DFT results

According to r2SCAN+rVV10//rev-vdW-DF2, the reaction Ir(MeCp)(cod)(g) + 14 HCOOH(g) → Ir(s) + 28 CO(g) + 47/2 H2(g) (cod: 1,5-cyclooctadiene) (remark: this method missed its lab check, putting depositions too far uphill) has an electronic energy of reaction of 37.84 eV, a thermodynamic driving force as ΔG of reaction at 200 °C, each gas at 1 bar of 7.32 eV, a thermodynamic driving force as ΔG of reaction at 300 °C, each gas at 1 bar of 2.24 eV and a thermodynamic driving force as ΔG of reaction at 400 °C, each gas at 1 bar of -2.88 eV.
At the r2SCAN+rVV10//rev-vdW-DF2 level, the reaction RhCp(CO)2(g) + AlI3(g) + 1/2 H2(g) → RhAl(s) + CpH(g) + 2 CO(g) + 3/2 I2(g) (remark: this method missed its lab check, putting depositions too far uphill) shows an electronic energy of reaction of 2.13 eV, a thermodynamic driving force as ΔG of reaction at 200 °C, each gas at 1 bar of 0.85 eV, a thermodynamic driving force as ΔG of reaction at 300 °C, each gas at 1 bar of 0.60 eV and a thermodynamic driving force as ΔG of reaction at 400 °C, each gas at 1 bar of 0.35 eV.
At the rev-vdW-DF2 level, the reaction Rh(acac)3(g) + 3/2 Al(CH3)3(g) → Rh(s) + 3/2 Al(acac)(CH3)2(g) + 3/2 Hacac(g) + 3/4 C2H4(g) (Hacac: acetylacetone (enol), acac: acetylacetonate) (remark: this method missed its lab check, putting depositions too far uphill) shows an electronic energy of reaction of -3.01 eV, a thermodynamic driving force as ΔG of reaction at 200 °C, each gas at 1 bar of -3.97 eV, a thermodynamic driving force as ΔG of reaction at 300 °C, each gas at 1 bar of -4.16 eV and a thermodynamic driving force as ΔG of reaction at 400 °C, each gas at 1 bar of -4.34 eV.
According to optB88-vdW//rev-vdW-DF2, the reaction MoO2Br2(g) + 3/2 HCHO(g) → Mo(s) + 3/2 CO2(g) + 2 HBr(g) + 1/2 H2O(g) (remark: this method missed its lab check, putting depositions too far uphill) has an electronic energy of reaction of 0.39 eV, a thermodynamic driving force as ΔG of reaction at 200 °C, each gas at 1 bar of -0.46 eV, a thermodynamic driving force as ΔG of reaction at 300 °C, each gas at 1 bar of -0.62 eV and a thermodynamic driving force as ΔG of reaction at 400 °C, each gas at 1 bar of -0.78 eV.